First-principles data

Compound  Symmetry  Case  Method  Result
AuAsO2  #12  -  DFT-LDA  directionally averaged hole effective mass (harmonic mean) 0.533 mₑ
Pt3Co4Fe3  #156  -  EAM (force field)  volume 12.2 Å^3/atom
SnMgCu2S2Se2  #5  -  GAM  volume 23.9 Å^3/atom
BiInCsH  #156  +2% isotropic strain within the (0001) plane  r2SCAN+rVV10  strain energy Es 4.326 meV/atom; mean in-plane stress σ∥ (positive = tensile) 1.055 GPa